Computed values

r2SCAN+D3(BJ)+SOC run on AcFBrI (space group R3m, #160), two-dimensional crystal, N = 2 layers finished: directional harmonic mean hole mass ⟨1/mh*⟩⁻¹ = 0.668 m_0